double perovskite Cs2AgAsCl6 (space group Fm-3m); r²SCAN+rVV10; magnetization M: 0.00 μB per atom
CsHoTe2(10-10) slab (space group P63/mmc); r²SCAN+rVV10 (remark: 4f levels left out); ionization energy: 4.12 eV
Li2HgGeO4 (space group I-42m); r²SCAN's bands fitted to HSE06's (with spin-orbit coupling); E_CBM − E_VBM of the bands used (HSE06+SOC): 2.46 eV
Zr6Co16Zn7 (space group Fm-3m); r²SCAN; average volume per atom: 13.7 A^3/atom
wurtz-stannite Cu2ZnSiS4; r²SCAN (remark: without LO-TO splitting); maximum zone-center phonon frequency (no LO-TO splitting): 516 cm^-1
In3Se2S2 (space group C2/m); r²SCAN; density: 5.60 g/cm3; signed distance to the hull of all other phases (positive above): 54 meV per atom; density of states at the Fermi energy: 0.17 per eV per atom
PaMoO5 (space group C2/c); HSE06; formation energy: -2.80 eV atom⁻¹
LiCuIn2Te4 (space group I-4); Kwant, on bands from HSE06 with spin-orbit coupling; forward peak current density of the tunnel junction: 4.14 log₁₀ of A/cm²; tunnelling resistance at zero bias: -5.5 log₁₀ of Ω cm²; tunneling current density at 0.3 V reverse bias: 5.5 log₁₀ of A/cm²